DFT results

Within r2SCAN+rVV10, Ru(0001) precovered with 1/4 ML O in hcp hollow sites (2×2) after adsorption of 7.9 F atoms per nm² (surface unit cell of 1.01 nm²) (remark: this method missed its lab check on level shifts) is found to have a vacuum level relative to the Fermi level of 7.36 eV and a ΔWF vs. unmodified surface of 2.07 eV.
Within RPBE//r2SCAN+rVV10, the clean Cu(100) surface after uptake of 7.9 H atoms/nm² (surface unit cell of 1.01 nm²) (remark: a rebuilt layer, which a real surface needn't reach; r2SCAN+rVV10 missed its lab check on level shifts) is found to have a vacuum level relative to the Fermi level of 4.48 eV and a ΔWF vs. unmodified surface of 0.14 eV.